a-Ta2O5 with a surface OH coverage of 4.7 per nm², reaction Ru(tmm)(CO)3 → Ru(tmm)(CO)2* + CO (Ru(tmm)(CO)3 = tricarbonyl(trimethylenemethane)ruthenium) at a full inhibitor layer of ethanol (bound by EtOH + OH* → C2H5O* + H2O; 4.7 per nm²), less one molecule per cell,, 1.27 nm² cell, gas at 10 Pa | transition-state theory on rev-vdW-DF2//r2SCAN+rVV10 (remark: not checked against measurements; a higher saddle may lie on the way; from a constrained structure, not a true saddle; one patch of a glass that a learned potential made; the constraint may raise the top; the slab has a lower form; with estimated vibrations) | log10 of the rate constant of the reaction from the adsorbed state in s⁻¹ (250 °C) -21.0
amorphous mixed oxide of indium, gallium and zinc in the atomic proportions 1:3:6, O atom (bonded to 1 Ga and 3 Zn; 3.29 Å from the defect) at an O vacancy holding one H (charge +1; as H on metal; the missing O was bonded to 1 Ga and 3 Zn; nearest metals Zn at 1.7 Å, Zn at 1.9 Å, Zn at 2.2 Å, Ga at 2.9 Å and Zn at 2.9 Å) | HSE06 on r2SCAN geometries (remark: such values missed their lab check; a learned potential made the glass) | quadrupole coupling C_Q of ¹⁷O -4.36 MHz
polar orthorhombic (Pca21) Hf0.5Zr0.5O2 with La on 6.25% of the cation sites and compensating vacancies on 1.56% of the O sites, (111) film at -3% biaxial strain, one quasi-random Hf15Zr15La2O63 cell, single domain, axis 1 the long one and 3 along the polarization as counted from fluorite | r2SCAN (remark: not checked against measurements) | elastic constant C44 80 GPa | elastic constant C55 70 GPa | elastic constant C66 105 GPa
B solute atom at a CSL interface of Cu(111) and Ru(0001), one solute atom per 0.72 nm², matched at 13:12 surface cells, rotated by 16.1°, Ru strained by -2.7% and -2.7% | r2SCAN (remark: this method missed its lab check; an idealized interface, with no sites tried inside the Ru; the conductor would break within itself first) | Rice-Wang change in the work of separation per solute atom (negative if embrittling) (solute on the Ru fracture surface) 0.13 eV | change in the work of separation per area (solute on the Ru fracture surface) 0.03 J/m²
rutile tin dioxide in No. 136, scandium dopant on a tin site | HSE06 (remark: less sure for a partly filled d or f shell; a lower state may be missing; a charge may not be stable; the host's gap may be too narrow; not checked against measurements) | transition level above valence band (0/-1) 0.57 eV | transition level below conduction band (0/-1) 2.30 eV
Mn + I system (two neutral atoms in free space), lowest electronic state found, spin-unrestricted | scalar-relativistic r2SCAN | expectation value of S² (1.3 Å apart) 6.01 | expectation value of S² (1.4 Å apart) 6.02 | expectation value of S² (1.5 Å apart) 6.02 | expectation value of S² (1.6 Å apart) 6.02 | expectation value of S² (1.8 Å apart) 6.03 | expectation value of S² (2 Å apart) 6.14
gas-phase electron-impact dissociative ionization e + MnCl(CO)5 → Mn(CO)5⁺ + Cl + 2e | PBE0-D3(BJ)//ωB97X-D3(BJ) (remark: not checked against measurements) | thermochemical threshold energy at 0 K 10.64 eV
bare GaAs(111)A(2×2) slab, reaction As2(g) → As2* (adsorption of a growth species), 1.66 nm² cell | RPBE//r2SCAN+rVV10 (remark: not checked against measurements; includes a rearrangement of the surface) | adsorption energy (negative if bound) -0.31 eV
pristine α-Al2O3(0001), surface O atom (bonded to 3 Al, and to W of the adsorbate; 0.1 Å below the adsorbate-free surface's top heavy atom) beside intact adsorbed W(NtBu)2(NMe2)2, coverage 0.73 per nm² | PBEsol ΔSCF on r2SCAN+rVV10 geometries (remark: its lab check passed, but had no case like this) | core-level O 1s binding energy (from the vacuum level of the adsorbate-free surface, calibrated to one measured line) 535.40 eV | core-level O 1s binding-energy shift (relative to the substrate's own line) -0.06 eV
Au3Cd in No. 221 | TASK (remark: not checked against measurements) | product ρλ of resistivity and mean free path (constant mean free path) 8.67 ×10⁻¹⁶ Ω m²
Cs5Hg19 in No. 87, r2SCAN structure | HSE06 + Boltzmann transport with a constant relaxation time (remark: the same calculation in r2SCAN missed its lab check on Hall coefficients for a constant mean free path) | ordinary weak-field Hall coefficient at 295 K (negative if electron-like) (field along a) -38.5 ×10⁻¹⁰ m³/C | ordinary weak-field Hall coefficient at 295 K (negative if electron-like) (field along c) -23.7 ×10⁻¹⁰ m³/C | ordinary weak-field Hall coefficient at 295 K (negative if electron-like) (averaged over directions) -33.6 ×10⁻¹⁰ m³/C
β-silicon carbide, antimony dopant on a carbon site, charge +1, no free-carrier scattering | HSE06 (partly with r2SCAN force constants) + T-matrix and Boltzmann transport (remark: the same calculation in r2SCAN missed its lab check on dopants that give free carriers; the defect's scattering is probably a little low; may not be converged in the phonon mesh) | threshold defect concentration (lowering the lattice thermal conductivity at 300 K by 10%) 1.4e+18 cm⁻³ | threshold defect concentration (lowering the lattice thermal conductivity at 300 K by 50%) 3.8e+19 cm⁻³
free-standing (110) slab of polar orthorhombic (Pca21) HfO2 with 8 cation layers, polar axis c, with 3 H2O taken up on each face per 36 Å² cell | one-shot HSE06 on r2SCAN+rVV10 orbitals and geometries (remark: not checked against measurements; sensitive to the arrangement of H; the k-mesh can miss a band edge) | ionisation energy (mean of both faces) 6.59 eV | electron affinity (mean of both faces) 0.70 eV | computed band gap (counting any surface states) 5.89 eV
am-InGaZnO4, O atom (bonded to 2 In and 2 Zn; 3.52 Å from the defect) at an O vacancy holding one H (charge +1; as H on metal; the missing O was bonded to 2 In, 1 Ga and 1 Zn; nearest metals Ga at 1.7 Å, In at 2.4 Å, Zn at 2.6 Å, In at 2.8 Å and Zn at 3.2 Å) | r2SCAN (remark: not checked against measurements; a learned potential made the glass; without the cell's charged background, about 0.2 eV higher per unit of positive charge; with the core hole its sign may differ) | initial-state O 1s binding-energy shift (relative to its element's mean in the defect-free film) -0.10 eV | initial-state O 1s binding-energy shift (relative to the same atom without the defect) 0.14 eV
Si-H bond cleavage in Si(GeH3)F2-H (SiGe cluster model) by aqueous OH⁻, 3 further explicit waters, etchant at 1 mol/L, associative path | ωB97M-V/C-PCM//B3LYP-D4 (remark: this method missed its lab check; in ωB97M-V/SMD it lies below a neighboring minimum, so is no barrier from that side) | Gibbs energy of the third transition state relative to the separated reactants (2 H transfers, 25 °C) 4.5 kJ/mol
complex formation equilibrium CH5N + [Co(H2O)6]²⁺ ⇌ [Co(CH5N)(H2O)5]²⁺ + H2O in aqueous medium, ligand, in any protonation state: methylamine | ωB97M-V/SMD//B3LYP-D4 with no outer waters (remark: this method missed its lab check; the method's mean absolute error on like measurements is 8.1 log units) | log10 of the binding constant at 25 °C 3.6 | standard Gibbs energy of reaction at 25 °C -20.5 kJ/mol
bulk ZnO in P63mc, etch reaction ZnO(s) + 2 Hacac(g) → Zn(acac)2(g) + H2O(g) | rev-vdW-DF2//r2SCAN+rVV10 (remark: only r2SCAN+rVV10 has a lab check's verdict) | overall reaction energy per atom removed 0.29 eV
a-In-Ga-O (cation ratio In:Ga = 1:2), In atom (neighbours O at 2.05, 2.05, 2.13, 2.19 and 2.23 Å; nearest metal Ga at 3.11 Å; 4.66 Å from the defect) at an O vacancy (charge +1; the missing O was bonded to 3 Ga; nearest metals Ga at 1.8 Å, Ga at 2.3 Å, Ga at 2.7 Å, Ga at 2.9 Å and Ga at 3.0 Å) | r2SCAN (remark: a learned potential made the glass; it may ionize in a larger cell; this form is never the stable one in HSE06) | net s spin on the atom (in its PAW sphere) 0.005 electrons | net p spin on the atom (in its PAW sphere) 0.002 electrons | net d spin on the atom (in its PAW sphere) 0.001 electrons
hexagonal La2O3 in P-3m1, vacancy of O next to a vacancy of O, charge -3, spin 3/2, on the O site with 4 La at a mean 2.39 Å and the O site with 4 La at a mean 2.39 Å, about C2h symmetry, nucleus: O with 6 La at 2.66 to 2.77 Å, 2.77 Å from the atom with the most spin, mean of 2 alike | r2SCAN on HSE06 geometries (remark: the ground state is unsure) | quadrupole coupling eQVzz/h of ¹⁷O 0.53 MHz | net spin on the atom (in its Voronoi cell) 0.025 electrons
Cu bulk in Fm-3m, etch reaction Cu(s) + CH3COOH(g) → Cu(CH3COO)(g) + 0.5 H2(g) | r2SCAN+rVV10 | overall reaction energy per atom removed 3.20 eV
CuAl2 in I4/mcm, Br migration by the interstitial mechanism, in the fastest direction, along [001], under 1 bar of Br2, as if the solution stayed dilute and no compound formed | r2SCAN + harmonic transition-state theory (remark: not checked against measurements; the small cell strains the interstitial, raising its energy; the small cell strains the saddle, raising its energy; the whole cell distorts at a saddle, so it may depend much on the cell's size; one saddle of the network is mostly a move of host atoms, with an assumed prefactor; one hop wasn't confirmed by a DFT saddle, so a barrier may be higher) | log10 of the permeability in atoms/(m s) (100 °C) -34.7 | log10 of the permeability in atoms/(m s) (400 °C) -11.3 | log10 of the permeability in atoms/(m s) (800 °C) -0.4
clean W(110) surface, reaction Mo(CO)6 → Mo(CO)5* + CO* at a full inhibitor layer of trimethoxy(propyl)silane (bound by Si(nPr)(OMe)3 → SiC5H13O2* + CH2O* + ½ H2; 2.0 per nm²), 1.48 nm² cell | optB88-vdW//r2SCAN+rVV10 (remark: not checked against measurements; other bonds change too; the inhibitors move aside, over an unknown barrier) | reaction energy (from the separated reactants to the adsorbed products) -1.19 eV
hydroxylated m-ZrO2(-111) with 4.5 bridging OH/nm², reaction O-H* + Ru(EtCp)2 → O-Ru(EtCp)* + EtCpH (Ru(EtCp)2 = bis(ethylcyclopentadienyl)ruthenium) at a full inhibitor layer of butanethiol (bound by BuSH + OH* → C4H9S* + H2O; 3.0 per nm²), less one molecule per cell,, 1.33 nm² cell, gas at 10 Pa | transition-state theory on r2SCAN+rVV10 (remark: not checked against measurements; from a constrained structure, not a true saddle; with estimated vibrations) | Arrhenius activation energy of the reaction from the adsorbed state (250 °C) 2.55 eV | log10 of the prefactor of the reaction from the adsorbed state in s⁻¹ (250 °C) 12.5 | log10 of the rate constant of the reaction from the adsorbed state in s⁻¹ (250 °C) -12.0 | log10 of the reaction probability per collision (250 °C) -21.1
a stack of ZrO2/SiO2 on Si(001), interface 2, the first interface of SiO2 with ZrO2 | TASK (remark: one small model of the interface; the same calculation in HSE06 missed its lab check) | valence band offset (VBM of amorphous SiO2 less that of amorphous ZrO2) -0.38 eV | conduction band offset (CBM of amorphous ZrO2 less that of amorphous SiO2) -3.44 eV